B3LYP-D4/C-PCM predicts that the first transition state in the aqueous cleavage of the Ga-N bond of GaF2(H2O)-NHGa(OH)2(H2O) (a cluster model of GaN) by H2O2 (keeping its O-O bond) (3 further explicit waters, etchant at 1 mol/L, a path on which the metal first binds the new group; at this point: 2 Ga-O bonds form and H transfer) has a length of the Ga–N bond to the leaving group of 1.967 Å, a magnitude of the unstable-mode frequency of 73 cm^-1, a length of the forming Ga–O bond of 2.750 Å and a forming bond–leaving group bond angle of 74 deg.